| compound | space group | case | experiment | theory | remark | result |
|---|---|---|---|---|---|---|
| InGa<sub>3</sub>As<sub>4</sub> | P-4m2 | - | - | GFN1-xTB (tight binding) | - | second-order elastic constant C<sub>44</sub> 26.53 GPa; polycrystalline Poisson's ratio ν (Hill average) 0.328; Vickers hardness H<sub>V</sub> from an empirical formula 3.537 GPa; polycrystalline longitudinal sound velocity 4.153 km s⁻¹; isotropic aggregate V<sub>S</sub> 2.100 km s⁻¹; θ<sub>D</sub>^el 241.7 K |
| Cu3Au-type Ni<sub>3</sub>Pt | - | - | saturation moment per atom 0.415 μB (Cu3Au type, 0 K, ordered state) | r2SCAN | - | net magnetic moment μ 0.67 μB/atom |
| La<sub>2</sub>TaAsO<sub>8</sub> | Cm | - | - | HSE06@PBE | - | theoretical minimum vertical band gap 4.623 eV |
| CdZnAsCl | R3m | at 2 GPa | - | PBEsol | - | volume change -5.257 % |
| HfZr<sub>3</sub>CN<sub>3</sub> | Amm2 | - | - | PBE | - | mean density of states in a window of roughly ±0.2 eV centred on E<sub>F</sub> 0.260 states/eV per atom |
| TlCrO<sub>2</sub>F<sub>2</sub> | P2<sub>1</sub>/m | - | - | PBE+U | - | average volume per atom 16.6 Å³ per atom |
| Al<sub>2</sub>SeS | Cm | - | - | LDA | - | hole eff. mass (directional harmonic avg.) 0.472 m_e |
| Li<sub>3</sub>PbGaTe<sub>4</sub> | P-43m | - | - | LDA | - | theoretical bandgap energy 0.52 eV |
| TiC<sub>2</sub>O<sub>6</sub> | C2 | - | - | MS2 | doubtful | electron band mass 4.13 m_e |
| titanium monosilicide (TiSi) | Cmmm | +3% biaxial strain in the (010) plane | - | PBEsol | - | average volume per atom 14.3 Å³ per atom |
| Mn<sub>5</sub>FeSn<sub>2</sub> | Amm2 | -2.4% biaxial strain in the (010) plane | - | rev-vdW-DF2 | - | mean density of states in a window of roughly ±0.2 eV centred on E<sub>F</sub> 0.849 states/eV per atom; spin polarization P close to the Fermi level 17.15 %; maximum local spin moment 1.680 μB |
| magnesium germanium nitride (MgGeN<sub>2</sub>) | P3m1 | - | - | PET-OMat-S+D3(BJ) (machine-learned potential) | - | average volume per atom 12.0 Å³ per atom |
| InAlSb2 | P-4m2 | -1.5% biaxial strain in the (001) plane | - | HSE06 | - | theoretical bandgap energy 1.36 eV |
| Sn<sub>2</sub>SSe<sub>3</sub> | P-3m1 | +2% uniaxial strain along [1-100] | - | PBE+D3(BJ) | - | average volume per atom 24.9 Å³ per atom |
| HgZnTe<sub>2</sub> | R3m | - | - | MACE-MPA-0+D3(BJ) (machine-learned potential) | - | second-order elastic constant C<sub>44</sub> 13.23 GPa; polycrystalline Poisson's ratio ν (Hill average) 0.347; polycrystalline longitudinal sound velocity 3.120 km s⁻¹; isotropic aggregate V<sub>S</sub> 1.509 km s⁻¹; θ<sub>D</sub>^el 159.3 K |
| InGa2P3 | P3m1 | - | - | PBEsol+D3(BJ) | - | average volume per atom 21.6 Å³ per atom |